Computed values

LAK predicts that CrFe3 (space group Pm-3n) has a magnetic moment of 2.51 μB/atom.
GAM gives MgLa2SiSe6 (space group R-3) a volume of 26.1 Å³/atom.
In experiments on As (R-3m), the bulk modulus is 63.1 GPa (298 K). DFT-PBEsol predicts that simple cubic arsenic has a bulk modulus of 89 GPa.
DFT-r2SCAN predicts that ZnIn2GeAs4 (space group I-42m) (remark: without LO-TO splitting) has a highest zone-center phonon of 253 cm-1.
DFT-r2SCAN predicts that WRh2Al (space group P4/mmm) (-2% biaxial strain in the (100) plane) has a lattice constant c of 6.836 Å, a density of 12.80 g/cm³, a mean distance to the nearest neighbour of 2.577 Å, a shortest distance from W to its first shell of neighbours of 2.720 Å, a longest distance from W to its first shell of neighbours of 2.860 Å and a strain normal to the (100) plane of 1.333 %.
vdW-DF3-opt1 predicts that In4Te2SeS (space group R3m) has a formation energy of -0.39 eV/atom.
DFT-r2SCAN gives Ag12In3Sn (space group P4/mmm) a bulk modulus of 91 GPa.
MACE-MPA-0 (machine-learned potential) gives Y4FeRuCo2 (space group Pm) (+1.5% biaxial strain in the (010) plane, other dimensions held) an energy relative to the unstrained cell of 4.892 meV/atom and a mean in-plane stress, positive in tension of 2.379 GPa.
DFT-HSE06 gives Ti2NbTe4 (space group C2/m) a magnetic moment of 0.48 μB/atom.
HSE06+D3 gives TiSHCl (space group R3m) (-1.6% biaxial strain in the (0001) plane) a calculated band gap of 2.19 eV.
DFT-r2SCAN gives SnReSe4 (space group C2/m) a magnetic moment of 0.42 μB/atom.
Experimentally, WO3 (Pbcn) has a density of 7160 kg/m³ (orthorhombic, 298 K). DFT-HSE06 predicts that WO3 (space group Pbcn) has a lattice constant a of 7.566 Å, a lattice constant b of 7.720 Å, a lattice constant c of 7.563 Å, a density of 6.971 g/cm³, a mean distance to the nearest neighbour of 1.774 Å and a shortest distance from O to its first shell of neighbours of 1.758 Å.